First-principles data

NiRh4CuAl2 in P4/mmm by r2SCAN → orbital-resolved DOS at EF for Ni 3d (eV⁻¹ per Ni atom) 0.41, orbital-resolved DOS at EF for Rh 4d (eV⁻¹ per Rh atom) 0.59, orbital-resolved DOS at EF for Cu 3d (eV⁻¹ per Cu atom) 0.38, orbital-resolved DOS at EF for Al 3p (eV⁻¹ per Al atom) 0.11
cesium palladium selenide Cs2PdSe2 in Immm by r2SCAN+rVV10 → energy separation between the two highest valence bands 0.39 eV